Computed values

Calculations on Al₄TeSeS₂ (No. 156) (+1.5% biaxial strain in the (0001) plane, other dimensions held) with SevenNet-l3i5+D3(BJ) (machine-learned potential) yield an E_strain of 3.587 meV/atom and an average in-plane stress (tensile positive) of 1.511 GPa. With PET-OMAD-S (machine-learned potential), we obtain for InGa₃N₃As (No. 156) (+2.4% uniaxial strain along [0001]) an E_strain of 5.219 meV/atom and a uniaxial stress (tension positive) of 4.557 GPa. With rev-vdW-DF2, we obtain for WMoSeTe₃ (No. 156) (-3% biaxial strain in the (0001) plane, other dimensions held) an E_strain of 25.46 meV/atom and an average in-plane stress (tensile positive) of -5.942 GPa. With MACE-MPA-0 (machine-learned potential), we obtain for InGaAl₂N₄ (No. 111) (+4.5% biaxial strain in the (100) plane, other dimensions held) an E_strain of 53.91 meV/atom and an average in-plane stress (tensile positive) of 13.98 GPa. With SevenNet-l3i5+D3(BJ) (machine-learned potential), we obtain for ordered Mg₀.₈Zn₀.₂O (No. 166) (-1.5% biaxial strain in the (10-10) plane) an E_strain of 4.489 meV/atom and an average in-plane stress (tensile positive) of -5.239 GPa. Calculations on C40 VSi2 (P6422) (-2.4% uniaxial strain along [11-20], other dimensions held) with DFT (r2SCAN) (remark: doubtful) yield an E_strain of 9.804 meV/atom. With CHGNet 0.3.0 (machine-learned potential), we obtain for Be₁₂Ta (No. 139) (+4.5% biaxial strain in the (100) plane) an E_strain of 18.82 meV/atom and an average in-plane stress (tensile positive) of 7.530 GPa. With PET-OMat-S (machine-learned potential), we obtain for Co9Cu5 (P3m1) (-2.4% biaxial strain in the (0001) plane) an E_strain of 16.48 meV/atom and an average in-plane stress (tensile positive) of -10.27 GPa. Calculations on GeCSi6 (Cm) (-3.6% biaxial strain in the (100) plane, other dimensions held) with PET-MAD-S 1.6 (machine-learned potential) yield an E_strain of 35.94 meV/atom and an average in-plane stress (tensile positive) of -9.413 GPa. Calculations on CaNiSi₂O₆ clinopyroxene (+2% uniaxial strain along [001]) with MACE-MPA-0 (machine-learned potential) yield an E_strain of 2.220 meV/atom and a uniaxial stress (tension positive) of 3.122 GPa. With DFT-PBE, we obtain for ordered Sc₀.₅Al₀.₅N (No. 123) (+0.8% biaxial strain in the (110) plane) an E_strain of 1.566 meV/atom and an average in-plane stress (tensile positive) of 3.218 GPa. With optB88-vdW, we obtain for paraguanajuatite (dibismuth triselenide) (+1% biaxial strain in the (0001) plane) an E_strain of 1.439 meV/atom and an average in-plane stress (tensile positive) of 0.754 GPa.